We ran r²SCAN on PtNiRu2 (space group P4mm) and found that its Voigt–Reuss–Hill shear modulus is 147.6 GPa, its Young's modulus (Voigt–Reuss–Hill average) is 377.0 GPa, its elastic modulus C11 is 540.0 GPa, its elastic modulus C12 is 119.7 GPa, its elastic modulus C13 is 208.3 GPa and its elastic modulus C33 is 392.5 GPa.

We ran r²SCAN on NaLi2AgI4 (space group Aem2) and found that its Voigt–Reuss–Hill shear modulus is 3.88 GPa, its Young's modulus (Voigt–Reuss–Hill average) is 10.79 GPa, its ν_VRH is 0.391, its polycrystalline longitudinal elastic wave velocity v_l is 2.405 km/s, its v_t (polycrystal) is 1.017 km/s and its θ_D from the mean sound velocity is 103.6 K.